Computed values

When dilute Sb in Cu (800 °C, −0.8 GPa) is calculated with VASP (PBE) (remark: positive pressure is hydrostatic tension), the solute-vacancy binding energy is 0.522 eV, the exchange barrier is 0.445 eV, the solute's relaxation volume is 12.3 Å³ and the log10 of the solute's D in cm²/s is -8.795.
When dilute Sc in Cu (500 °C, −0.8 GPa) is calculated with our DFT code (LDA) (remark: positive pressure is hydrostatic tension), the solute-vacancy binding energy is 0.311 eV, the solute's relaxation volume is 8.56 Å³, the attempt frequency is 5.98 THz and the log10 of the solute's D in cm²/s is -14.35.
We ran our DFT code (LDA) on dilute Tl in Ag (500 °C, +0.6 GPa) (remark: positive pressure is hydrostatic tension) and found that its solute-vacancy binding energy is 0.198 eV, its exchange barrier is 0.392 eV, its attempt frequency is 1.51 THz and its log10 of the solute's D in cm²/s is -13.07.
When dilute Sn in Cu (390 °C, −0.8 GPa) is calculated with PBEsol (remark: positive pressure is hydrostatic tension), the solute-vacancy binding energy is 0.372 eV, the solute's relaxation volume is 10.0 Å³ and the attempt frequency is 3.15 THz.
We ran PBEsol on dilute Sb in Ag (375 °C) and found that its solute-vacancy binding energy is 0.222 eV, its solute's relaxation volume is 6.74 Å³ and its attempt frequency is 2.10 THz.
When dilute Hf in Rh (600 °C, −0.8 GPa) is calculated with VASP (PBE) (remark: positive pressure is hydrostatic tension), the solute-vacancy binding energy is 0.0671 eV, the exchange barrier is 0.960 eV, the solute's relaxation volume is 5.49 Å³ and the log10 of the solute's D in cm²/s is -19.54.
When dilute Bi in Ir (700 °C, −0.3 GPa) is calculated with our DFT code (LDA) (remark: positive pressure is hydrostatic tension), the solute-vacancy binding energy is 0.802 eV, the solute's relaxation volume is 7.91 Å³, the attempt frequency is 2.07 THz and the log10 of the solute's D in cm²/s is -18.99.
We ran PBEsol on dilute Pb in Ir (745 °C, −0.3 GPa) (remark: positive pressure is hydrostatic tension) and found that its solute-vacancy binding energy is 0.809 eV, its solute's relaxation volume is 7.14 Å³ and its attempt frequency is 1.91 THz.
We ran PBEsol on dilute Tl in Cu (430 °C, +1.5 GPa) (remark: positive pressure is hydrostatic tension) and found that its solute-vacancy binding energy is 0.396 eV and its exchange barrier is 0.290 eV.
We ran PBEsol on dilute Tl in Ir (720 °C) and found that its solute-vacancy binding energy is 0.615 eV, its solute's relaxation volume is 6.06 Å³ and its attempt frequency is 1.98 THz.